DFT results

Calculations on Bi on Si's site next to interstitial Cl in diamond cubic Si in Fd-3m (charge 0, C1 but nearly Cs symmetry, local vibrational mode: the only one, mostly of atoms other than the defect's Cl) with r2SCAN meta-GGA (remark: may depend on the cell's size and k-points) yield an isotope shift of the harmonic wavenumber (³⁷Cl in place of ³⁵Cl at the defect's Cl) of -1.2 cm-1.
Calculations on a single W adatom on Ru(0001) under 1.5% of biaxial tension with DFT (PBEsol) (remark: the same calculation in r2SCAN+rVV10 missed its lab check on metal adatoms) yield an energy of adsorption from the free atom (negative for stable adsorption) of -7.797 eV.